DFT (r2SCAN) run on orthorhombic V-Mn-Fe compound V6Mn5Fe (Immm) finished: mean Bader charge (V) = 0.62 e, mean Bader charge (Mn) = -0.59 e, mean Bader charge (Fe) = -0.78 e
DFT (r2SCAN) run on monoclinic Cu2Au6Ge (copper gold germanide) (C2/m) finished: quadrupole coupling size (Ge) = 13.9 MHz, highest NQR line (Ge) = 2.21 MHz
DFT (r2SCAN) run on monoclinic LiCr5S8 (lithium chromium sulfide) (Cm) finished: largest spin moment within a sphere = 2.72 μB
DFT (r2SCAN) run on NbPd9Au2 (P4/mmm) finished: interband ε2 (0.5 eV) = 91, interband ε2 (0.75 eV) = 76, interband ε2 (1 eV) = 59, interband ε2 (1.25 eV) = 40, interband ε2 (1.5 eV) = 40, interband ε2 (2 eV) = 23